Simulation summary

crystal  symmetry  theory  Poisson's ratio ν_H in the Hill approximation  polycrystalline longitudinal elastic wave velocity v_l [km s⁻¹]  transverse sound velocity v_t of the polycrystalline aggregate [km s⁻¹]  Debye temperature from elastic wave velocities [K]
La7In  Fm-3m  HISS  0.309  2.662  1.400  140.7
V3Mo5  Im-3m  r²SCAN  0.339  6.413  3.162  431.4